Calculated properties

According to LC-ωPBE-D3(BJ)/SMD//B3LYP-D4, the aqueous cleavage of the Si-O bond of Si(OH)2-O in the ring Si(OH)2O(SiH2O)4 (a cluster model of SiO2) by HF (microsolvated by 3 extra waters, 1 mol/L etchant, associative route) (remark: this method missed its lab check) has a Gibbs energy barrier at 25 °C (largest rise from the reactants or any minimum reached first) of 48.9 kJ/mol and a log10 of the Eyring rate per bond in s⁻¹ (25 °C, 1 mol/L of etchant) of 4.2.